Simulation summary

SiC [P63mc], stacking fault (3,2) on (0001), 4H polytype, Zhdanov numbers counted towards the Si face by r2SCAN (remark: not checked against measurements) -> fault energy -1.8 mJ/m²
sinoite (disilicon dinitride oxide), Fe_Si, charge +1, spin 3/2, about C1 symmetry by HSE06 (remark: the ground state is unsure) -> net spin on all the Fe atoms 3.04 electrons, net spin on all the N atoms -0.28 electrons, net spin on all the O atoms 0.17 electrons, net spin on all the Si atoms 0.07 electrons